Compound  Space group  Case  Theory  Remark  Compression modulus [GPa]
monoclinic Mg2Ti5  #12  -  PET-OMat-S (machine-learned potential)  -  75
orthorhombic AsAuCs2  #63  -  PET-OMat-S (machine-learned potential)  -  13
tetragonal GeNi5Pb  #123  -  HSE06  -  164
orthorhombic FO2Pd  #20  using the NiO2F cell parameters  PBEsol  -  246
trigonal Co4Cu5Ni  #156  -  MACE-MPA-0 (machine-learned potential)  -  159
tetragonal Fe5Mn2Zn  #139  -  MACE-MPA-0 (machine-learned potential)  -  144
Ti2CuAl  P21/m  -  EAM (force field)  doubtful: it relaxed to a cell whose proportions differ from the given one's by over 8%  74
InAl4AsSb4  I-4  at 1 GPa  PBEsol  -  59
orthorhombic Mg2N4SiTi  #26  -  SevenNet-l3i5 (machine-learned potential)  -  144
trigonal BaCuO6Te  #163  -  MACE-MPA-0 (machine-learned potential)  -  80
hexagonal HfN2SiTi4  #187  -  SevenNet-0 (machine-learned potential)  -  139
tetragonal H4MgRb2  #139  using the Cs2MgH4 cell parameters  MACE-MPA-0 (machine-learned potential)  -  15
orthorhombic GeSi3W2  #38  -  PET-OMAD-S (machine-learned potential)  -  208
GeMnSe4  C2/m  -  r2SCAN+rVV10  -  36
elpasolite Cl6Cs2InNa  -  -  r2SCAN  -  23
cubic AlMoNiTa  #216  -  vdW-DF-C09  -  210